First-principles data

According to rev-vdW-DF2, the dissociation of adsorbed NHN into adsorbed NH and N on Pt(111) has a length of the breaking N-N bond at the TS of 1.85 angstrom, a transition-state imaginary-mode wavenumber with immobile slab atoms, sign dropped of 546 1/cm, a Bader charge on the adsorbate in the transition state (net) of -0.73 e and an E_ZPE(TS) − E_ZPE(IS) of -0.07 eV.